Q: What does LAK on r²SCAN geometries give for an O atom (bonded to 2 In and 1 Ga; to 2 In, 1 Ga and 1 Zn without the defect; 3.46 Å from the defect) at interstitial H (charge +1; as a hydroxyl; nearest metals Zn at 2.6 Å, Zn at 2.6 Å, Zn at 2.7 Å, In at 2.9 Å and Ga at 3.1 Å) in a-InGaZnO₄ (cooling rate 270 K/ps) (remark: such values missed their lab check; a learned potential made the glass)?
A: The C_Q(¹⁷O) is 2.83 MHz.